Calculated properties

| Crystal | Symmetry | Case | Functional | Remark | Work function [eV] | lab value |
|---|---|---|---|---|---|---|
| rhodium (Rh) | Fm3̄m | (650) surface, miscut from (110), without reconstruction | r2SCAN+rVV10 on rescaled PBEsol geometries | not checked against measurements; run without spin, though a magnetic state lies lower | 4.60 | Rh (Fm-3m): work function 4.65 eV (mean of literature values, surface cleanliness less certain) |